Within r²SCAN, Y4Ni3Zn in Pmm2 is found to have a calculated band gap of 0.0 eV.
chalcopyrite CdSnP2 in I-42d was studied in HSE06, where its calculated band gap equals 1.2 eV. Experimentally, it has a band gap of 1.23 eV (77 K, direct, A transition, photoluminescence).
In2GaSb3 in I-4m2 was studied in HSE06, where its calculated band gap equals 0.4 eV.
Ce3Th4O14 in C2/m was studied in HSE06, where its calculated band gap equals 3.5 eV.
Al2CO in R-3m (start: r²SCAN) was studied in GW (G0W0 from r2SCAN), where its calculated band gap equals 2.3 eV.
Within r²SCAN, ScAsO3 in R3m is found to have a calculated band gap of 4.6 eV.
K2NaGaAs2 in Ibam was studied in HSE06, where its calculated band gap equals 1.7 eV.
CdGaSbTe in R3m was studied in HSE06+D3, where its calculated band gap equals 0.9 eV.